First-principles data

crystal, space group, case, functional, remark, result
Sr6CaSnB6O18, "R-3, rhombohedral", holes, HSE06 with spin–orbit coupling, "The holes are so heavy that they may hop rather than move in bands, which the calculation assumes", Seebeck coefficient at 900 K and a carrier concentration of 1e+18 cm⁻³ 866 μV K⁻¹; Seebeck coefficient at 900 K and a carrier concentration of 1e+19 cm⁻³ 668 μV K⁻¹; Seebeck coefficient at 900 K and a carrier concentration of 1e+20 cm⁻³ 469 μV K⁻¹; Seebeck coefficient at 900 K and a carrier concentration of 1e+21 cm⁻³ 270 μV K⁻¹
MgCoSiO4, Pnma, at 300 K, r2SCAN+U, -, lattice contribution to the thermal conductivity along a within one grain of size 100 nm 3.3 W/mK; lattice thermal conductivity along the b axis within a single 100 nm grain 6.0 W/mK; c-axis lattice thermal conductivity of a single 100 nm grain 5.9 W/mK
MnTe2S6, "C2/m, monoclinic", at T = 300 K, r2SCAN+rVV10, -, lattice contribution to the thermal conductivity along a within one grain of size 100 nm 0.52 W/mK; lattice thermal conductivity along the b axis within a single 100 nm grain 6.0 W/mK; c-axis lattice thermal conductivity of a single 100 nm grain 0.98 W/mK
Gd2VO8As, "I-4m2, tetragonal", -, r2SCAN, -, Gd root mean square displacement (1D RMSD) at 0 K 0.031 angstrom; V root mean square displacement (1D RMSD) at 0 K 0.036 angstrom; As root mean square displacement (1D RMSD) at 0 K 0.034 angstrom; O root mean square displacement (1D RMSD) at 0 K 0.060 angstrom
Cs2KFeF6, Fm-3m, -, r2SCAN+U, without LO-TO splitting, highest Γ-point phonon frequency 514 1/cm
NbLaCa2O6, "R3, rhombohedral", -, r2SCAN, -, average phonon frequency of the Ca atoms 229 1/cm; average phonon frequency of the La atoms 130 1/cm; average phonon frequency of the Nb atoms 244 1/cm; average phonon frequency of the O atoms 386 1/cm
MnNi3S4, "P-43m, cubic", -, r2SCAN, -, mean Ni on-site force constant 141 N/m; mean Mn on-site force constant 317 N/m; mean S on-site force constant 165 N/m
Mo2TeSe3, P3m1, -, r2SCAN+rVV10, -, Mo root mean square displacement (1D RMSD) at 298 K 0.069 angstrom; Te root mean square displacement (1D RMSD) at 298 K 0.075 angstrom; Se root mean square displacement (1D RMSD) at 298 K 0.077 angstrom